{"compound": "La3GaO6", "space_group": "Cmc21", "system": "La vacancy defect, site 8b at 0.19 0.39 0.04", "method": "r2SCAN with HSE06 band edges", "ε(+2/+3) − Ev [eV]": 0.24, "Ec − ε(+2/+3) [eV]": 5.24, "ε(+1/+2) − Ev [eV]": 0.75, "Ec − ε(+1/+2) [eV]": 4.73, "ε(0/+1) − Ev [eV]": 1.06, "Ec − ε(0/+1) [eV]": 4.42}
{"compound": "ZnSnF6 (zinc hexafluorostannate)", "space_group": "R-3", "system": "Sb-for-Sn substitution", "method": "hybrid DFT (HSE06)", "remark": "further charges may be stable", "ε(−1/+1) − Ev [eV]": 5.05, "Ec − ε(−1/+1) [eV]": 1.31}
{"compound": "scheelite strontium tungsten oxide", "space_group": "I41/a", "system": "W-on-Sr antisite", "method": "hybrid DFT (HSE06)", "ε(+3/+4) − Ev [eV]": 1.33, "Ec − ε(+3/+4) [eV]": 4.72, "ε(+2/+3) − Ev [eV]": 2.56, "Ec − ε(+2/+3) [eV]": 3.49, "ε(+1/+2) − Ev [eV]": 3.10, "Ec − ε(+1/+2) [eV]": 2.95}
{"compound": "HfAs8O18", "space_group": "C2/c", "system": "F-for-O substitution, site 8f at 0.2 0.44 0.56", "method": "hybrid DFT (HSE06)", "ε(−1/+1) − Ev [eV]": 2.82, "Ec − ε(−1/+1) [eV]": 2.32}
{"compound": "ferroelectric orthorhombic hafnium dioxide", "system": "Ti–Sc defect pair (Ti_Hf–Sc_Hf)", "method": "PBE0", "remark": "the host may rearrange around Sc_Hf–Ti_Hf(+1)", "ε(0/+1) − Ev [eV]": 0.98}
{"compound": "ScInSe2", "space_group": "R3m", "system": "Pr-for-In substitution", "method": "r2SCAN+rVV10 with HSE06 band edges", "remark": "further charges may be stable; 4f levels left out", "ε(0/+2) − Ev [eV]": 0.02, "Ec − ε(0/+2) [eV]": 0.38}
{"compound": "marcasite-type RuTe2", "space_group": "Pnnm", "system": "As on Te's site", "method": "hybrid DFT (HSE06)", "remark": "further charges may be stable", "ε(−1/0) − Ev [eV]": 0.01, "Ec − ε(−1/0) [eV]": 1.07}
{"compound": "4H-SiC", "space_group": "P63mc", "system": "Ti on Si's site next to interstitial H", "method": "hybrid DFT (HSE06)", "ε(−1/+1) − Ev [eV]": 1.83, "Ec − ε(−1/+1) [eV]": 1.31}
{"compound": "hexagonal lanthanum(III) oxide", "space_group": "P-3m1", "system": "Si–N defect pair (Si_La–N_O)", "method": "DFT (r2SCAN)", "remark": "N_O–Si_La(+6) may not be converged; N_O–Si_La(+5) may not be converged", "ε(+5/+6) − Ev [eV]": 0.35}
{"compound": "Y2(CO3)3", "space_group": "I213", "system": "Co on Y's site", "method": "r2SCAN with HSE06 band edges", "remark": "further charges may be stable", "ε(−1/0) − Ev [eV]": 2.72, "Ec − ε(−1/0) [eV]": 5.01, "ε(−2/−1) − Ev [eV]": 6.41, "Ec − ε(−2/−1) [eV]": 1.32}
{"compound": "CuAlGeS4", "space_group": "I-4", "system": "Sb-for-Ge substitution", "method": "r2SCAN with HSE06 band edges", "ε(0/+1) − Ev [eV]": 1.36, "Ec − ε(0/+1) [eV]": 1.61, "ε(−1/0) − Ev [eV]": 1.73, "Ec − ε(−1/0) [eV]": 1.24}
{"compound": "MgSnO3 (magnesium metastannate)", "space_group": "R3c", "system": "H interstitial defect", "method": "hybrid DFT (HSE06)", "ε(0/+1) − Ev [eV]": 4.10, "Ec − ε(0/+1) [eV]": 0.04}
{"compound": "BaSm2PtO5", "space_group": "P4/mbm", "system": "Pt-on-Ba antisite", "method": "hybrid DFT (HSE06)", "remark": "further charges may be stable; 4f levels left out", "ε(−1/+1) − Ev [eV]": 0.77, "Ec − ε(−1/+1) [eV]": 3.13, "ε(−2/−1) − Ev [eV]": 2.25, "Ec − ε(−2/−1) [eV]": 1.65}
{"compound": "rutile tin(IV) oxide", "system": "Ga–Ga defect pair (Ga_Sn–Ga_Sn)", "method": "hybrid DFT (HSE06)", "ε(−1/0) − Ev [eV]": 0.64, "Ec − ε(−1/0) [eV]": 2.20, "ε(−2/−1) − Ev [eV]": 1.45, "Ec − ε(−2/−1) [eV]": 1.39}
{"compound": "chalcopyrite-type zinc germanium diphosphide", "system": "Zn-on-Ge antisite", "method": "r2SCAN with HSE06 band edges", "ε(−1/0) − Ev [eV]": 0.13, "Ec − ε(−1/0) [eV]": 1.75, "ε(−2/−1) − Ev [eV]": 0.46, "Ec − ε(−2/−1) [eV]": 1.43}
{"compound": "ferroelectric lithium metaniobate", "space_group": "R3c", "system": "Nb vacancy defect", "method": "hybrid DFT (HSE06)", "remark": "further charges may be stable", "ε(+2/+3) − Ev [eV]": 0.74, "Ec − ε(+2/+3) [eV]": 4.38, "ε(0/+2) − Ev [eV]": 1.52, "Ec − ε(0/+2) [eV]": 3.60, "ε(−5/0) − Ev [eV]": 2.50, "Ec − ε(−5/0) [eV]": 2.62}